We ran r2SCAN+rVV10 on one Ne atom on free-standing monolayer 1H-MoS2 with one Mo vacancy (at the transition state for passing through) and found that its sheet deformation energy is 1.19 eV and its total magnetization is 0.00 μB.

When one Ag atom on free-standing pristine monolayer h-BN, at 2% biaxial tension (at the transition state for passing through) is calculated with r2SCAN+rVV10, the deformation energy of the sheet is 11.05 eV.

We ran r2SCAN+rVV10 on one Ti atom on unsupported monolayer h-BN with one missing N atom (at the transition state for passing through) and found that its deformation energy of the sheet is 6.79 eV.

We ran r2SCAN+rVV10 on one Li atom on free-standing monolayer 1H-MoS2 with three empty S columns about one ring (at the transition state for passing through) and found that its deformation energy of the sheet is 1.38 eV.

When single Ti atom on Se-deficient freestanding monolayer 1H-WSe$_{2}$, two neighbouring Se atoms removed from the top surface (at the transition state for passing through) is calculated with r2SCAN+rVV10 (remark: the top is a crossing of two electronic states), the deformation energy of the sheet is 2.76 eV.

We ran r2SCAN+rVV10 on one Sn atom on free-standing monolayer 1T-PtSe2 with one Pt vacancy (at the transition state for passing through) and found that its deformation energy of the sheet is 1.96 eV.

We ran r2SCAN+rVV10 on one Ag atom on free-standing pristine monolayer 1H-MoS2, at 6% biaxial tension (at the transition state for passing through) and found that its deformation energy of the sheet is 3.98 eV.

When Au single atom + V_Se(top) in free-standing 1H-WSe$_{2}$ monolayer (at the transition state for passing through) is calculated with r2SCAN+rVV10, the deformation energy of the sheet is 5.96 eV.

When one silver atom on an unsupported, defect-free monolayer of GaS (at the transition state for passing through) is calculated with r2SCAN+rVV10, the deformation energy of the sheet is 3.46 eV.

When one Li atom on free-standing monolayer 1H-TaS2 with two S vacancies, one in each face and as close as they can be (at the transition state for passing through) is calculated with rev-vdW-DF2, the deformation energy of the sheet is 3.04 eV.

We ran r2SCAN+rVV10 on single Ti atom on freestanding pristine monolayer TiS$_{2}$ in the 1T phase (at the transition state for passing through) and found that its deformation energy of the sheet is 4.27 eV.

We ran r2SCAN+rVV10 on one Pd atom on suspended single-layer 1H-MoS$_{2}$ containing one Mo vacancy (at the transition state for passing through) and found that its deformation energy of the sheet is 0.18 eV.

We ran r2SCAN+rVV10 on single Sb atom on freestanding pristine monolayer HfS$_{2}$ in the 1T phase (at the transition state for passing through) and found that its deformation energy of the sheet is 4.88 eV.

When one V atom on free-standing pristine monolayer 1T-HfS2 (at the transition state for passing through) is calculated with r2SCAN+rVV10 (remark: the saddle is unconfirmed; an electronic state is unsure), the deformation energy of the sheet is 3.79 eV.

When one Mg atom on free-standing monolayer 1T-TiS2 with two S vacancies, one in each face and as close as they can be (at the transition state for passing through) is calculated with r2SCAN+rVV10, the deformation energy of the sheet is 1.70 eV.

We ran r2SCAN+rVV10 on one scandium atom on an unsupported 1H-WSe$_{2}$ monolayer with a pair of selenium vacancies stacked directly above one another in the two faces (at the transition state for passing through) and found that its deformation energy of the sheet is 4.16 eV.